Q: What does HSE06 give for the C28H28Cu2I2N6S2 (001) surface (space group P-1) (top layer 2 H (out of CH2), then half a layer of H, N, C, C, C, S (out of HS) and CH, from the bulk band edges)?
A: The E_vac − E_CBM is 2.5 eV.

Q: What does HSE06 give for the FeAg3F8 (010) surface (space group P1) (top layer F, then AgF, from the bulk band edges)?
A: The E_vac − E_CBM is 7.2 eV.

Task: estimate the r2SCAN+rVV10 result for the (001) surface of BaSrCa2S4 (space group Imma) (ending in BaCaS2 over S, from the bulk band edges).
Answer: E_vac − E_CBM 2.0 eV

Q: What does r²SCAN give for the (110) surface plane of BaSrTi2O6 (BST50) (space group I4mm) (top layer BaSrO2, then Ti2O4, from the bulk band edges)?
A: The E_vac − E_CBM is 1.1 eV.

Q: What does HSE06 give for the SrB4S7 (100) surface (space group Pmn2_1) (top layer BS2, then S, from the bulk band edges)?
A: The E_vac − E_CBM is 2.8 eV.

Task: estimate the r²SCAN result for the (11-2) surface of CaAlTaO5 (space group C2/c) (ending in O over O and CaAlO, from the bulk band edges).
Answer: E_vac − E_CBM 3.5 eV

Q: What does r²SCAN give for the hexagonal BTO (10-10) surface (top layer half a layer of Ba2Ti2, then O, from the bulk band edges)?
A: The E_vac − E_CBM is 1.3 eV.
Measurements on BaTiO3 (P4mm) find an electron affinity of 3.82 eV.

Task: estimate the HSE06 result for the (001) surface of Bi2(SO4)3 (space group C2/c) (ending in Bi over O, from the bulk band edges).
Answer: E_vac − E_CBM 2.1 eV

Q: What does HSE06 give for the Mg2BaP2 (103) surface (space group I4/mmm) (top layer Mg, then P, from the bulk band edges)?
A: The E_vac − E_CBM is 2.8 eV.

Q: What does HSE06 give for the (11-1) surface of AgSCN (space group C2/c) (ending in S over AgC, from the bulk band edges)?
A: The E_vac − E_CBM is 2.8 eV.

Q: What does HSE06 give for the Mo2LiSbO8 (10-1) surface (space group C2/c) (top layer 2 O, then O, from the bulk band edges)?
A: The E_vac − E_CBM is 5.1 eV.

Task: estimate the HSE06 result for the BeB2C2 (231) surface (space group Pmmn) (top layer BeB4, then BeC4 and BeB4, from the bulk band edges).
Answer: E_vac − E_CBM 4.3 eV

Q: What does HSE06 give for the Be8Na6O11 (10-1) surface (space group P-1) (top layer Na, then Na and O, from the bulk band edges)?
A: The E_vac − E_CBM is -1.3 eV.

Task: estimate the HSE06 result for the (110) surface of delta-GeS2 (space group I41/acd) (ending in S over Ge, from the bulk band edges).
Answer: E_vac − E_CBM 3.5 eV

Task: estimate the HSE06 result for the (100) surface of Ba2YNbO6 (space group Fm-3m) (ending in YNbO4 over O, from the bulk band edges).
Answer: E_vac − E_CBM 1.6 eV

Task: estimate the HSE06 result for the (001) surface of LiCaSb (space group Pnma) (ending in Ca over Sb, from the bulk band edges).
Answer: E_vac − E_CBM 1.5 eV

Q: What does HSE06 give for the Ni3CuO4 (010) surface (space group Cmmm) (top layer O, then 2 Ni, from the bulk band edges)?
A: The E_vac − E_CBM is 2.9 eV.

Task: estimate the r²SCAN result for the PbFCl-type NdSeF (101) surface (top layer Se, then F, from the bulk band edges) (remark: 4f levels left out).
Answer: E_vac − E_CBM 4.5 eV

Task: estimate the r2SCAN+rVV10 result for the Ge4Te3Se (10-1) surface (space group P2/c) (top layer Ge4Te3Se, then Ge4Te3Se, from the bulk band edges).
Answer: E_vac − E_CBM 3.8 eV

Q: What does r²SCAN give for the BeAlSiO5H (010) surface (space group P2_1/c) (top layer BeOH, then O, from the bulk band edges)?
A: The E_vac − E_CBM is 1.0 eV.

Q: What does r2SCAN+rVV10 give for the (111) surface plane of Tl2PtCl6 (thallium hexachloroplatinate) (space group Fm-3m) (top layer TlCl3, then Pt, from the bulk band edges)?
A: The E_vac − E_CBM is 5.4 eV.

Q: What does r2SCAN+U give for the (10-10) surface of BaSrFe4O8 (space group P-31m) (ending in BaSrO2 over Fe2O3, from the bulk band edges)?
A: The E_vac − E_CBM is 1.3 eV.

Q: What does HSE06 give for the stillwellite-type LaSiBO5 (10-10) surface (space group P3_1) (top layer O, then O, LaSi (out of LaSiO) and O, from the bulk band edges)?
A: The E_vac − E_CBM is 1.1 eV.

Q: What does r²SCAN give for the Zn4SeS3 (100) surface (space group P-43m) (top layer half a layer of Zn, then 2 S, from the bulk band edges)?
A: The E_vac − E_CBM is 3.4 eV.

Task: estimate the r²SCAN result for the (13-1) surface plane of CrP4 (chromium tetraphosphide) (space group C2/c) (top layer P, then 2 P, from the bulk band edges).
Answer: E_vac − E_CBM 4.6 eV

Q: What does HSE06 give for the alpha-bismuth arsenate (011) surface (top layer O, then O and BiAs, from the bulk band edges)?
A: The E_vac − E_CBM is 3.8 eV.

Task: estimate the HSE06 result for the YLaTe3 (001) surface (space group Cmcm) (top layer half a layer of LaTe, then Te, from the bulk band edges).
Answer: E_vac − E_CBM 4.2 eV

Q: What does HSE06 give for the (001) surface of WMo2O6 (space group P42/mnm) (ending in Mo over 2 O, from the bulk band edges)?
A: The E_vac − E_CBM is 2.2 eV.

Task: estimate the HSE06 result for the (010) surface plane of GaO (gallium monoxide) (space group Imm2) (top layer half a layer of O, then Ga, from the bulk band edges).
Answer: E_vac − E_CBM 4.8 eV

Q: What does r²SCAN give for the Ca2Ge7O16 (100) surface (space group P-4b2) (top layer O, then O and Ge, from the bulk band edges)?
A: The E_vac − E_CBM is 4.3 eV.

Task: estimate the HSE06 result for the (010) surface of SrYAgSe3 (space group Cmcm) (ending in Sr over 2 Se, from the bulk band edges).
Answer: E_vac − E_CBM 1.5 eV

Task: estimate the r²SCAN result for the Ag2CaF4 (241) surface (space group Cmmm) (top layer 2 F, then CaAg2, from the bulk band edges).
Answer: E_vac − E_CBM 4.7 eV